* NbCrAlC (P6$_3$mc): DFT-LDA lattice constant a 2.957 Å, lattice constant c 13.06 Å, density 6.173 g/cm³, mean distance to the nearest neighbour 2.172 Å, mean distance from Nb to its 3 nearest neighbours 2.154 Å
* AuBiPCl (R3m): rVV10 lattice constant a 4.106 Å, lattice constant c 22.04 Å, density 7.310 g/cm³, mean distance to the nearest neighbour 2.675 Å, mean distance from P to its 4 nearest neighbours 2.543 Å
* WSeTe (P$\bar{6}$m2): PBE+D3(BJ) lattice constant a 3.386 Å, lattice constant c 13.28 Å, density 9.838 g/cm³, mean distance to the nearest neighbour 2.633 Å, mean distance from W to its 6 nearest neighbours 2.633 Å
* 6R-tantalum disulfide: PBE+D3(BJ) lattice constant a 3.315 Å, lattice constant c 34.84 Å, density 7.364 g/cm³, mean distance to the nearest neighbour 2.464 Å, mean distance from S to its 3 nearest neighbours 2.465 Å [measured: a = 3.335, c = 35.85 Å (hR6, hexagonal cell); TaS2 (trigonal): density = 7.1 g/cm³ (powder, pyknometric)]
* scandium niobate (ScNbO$_4$) (Cmmm): DFT (PBE) lattice constant a 6.701 Å, lattice constant b 6.919 Å, lattice constant c 3.134 Å, density 4.613 g/cm³, mean distance to the nearest neighbour 2.008 Å, mean distance from Nb to its 6 nearest neighbours 2.008 Å
* ordered SnS$_{0.5}$Se$_{0.5}$ (P4/mmm): DFT (PBE) lattice constant a 4.211 Å, lattice constant c 5.948 Å, density 5.487 g/cm³, mean distance to the nearest neighbour 2.974 Å, mean distance from S to its 6 nearest neighbours 2.976 Å
* copper(I) iodide (CuI), two-dimensional crystal, two layers, parallel, I over I: PBE+D3(BJ) lattice constant a 4.078 Å, mean distance to the nearest neighbour 2.592 Å, height between the outermost atoms 11.57 Å, spacing of the two layers' centres 7.710 Å
* TaInS2 (P-6m2): DFT (PBEsol) lattice constant a 3.277 Å, lattice constant c 8.724 Å, density 7.367 g/cm³, mean distance to the nearest neighbour 2.539 Å, mean distance from S to its 3 nearest neighbours 2.451 Å
* InGaSbAs (R3m): DFT (PBEsol) lattice constant a 4.316 Å, lattice constant c 21.12 Å, density 5.572 g/cm³, mean distance to the nearest neighbour 2.548 Å, mean distance from Ga to its 4 nearest neighbours 2.597 Å
* cadmium iodide (CdI$_2$), two-dimensional crystal: PBE+D3(BJ) lattice constant a 4.242 Å, mean distance to the nearest neighbour 3.006 Å, height between the outermost atoms 3.484 Å
* ScBiSe2Te, sheet: PBE+D3(BJ) lattice constant a 4.041 Å, mean distance to the nearest neighbour 2.831 Å, height between the outermost atoms 6.853 Å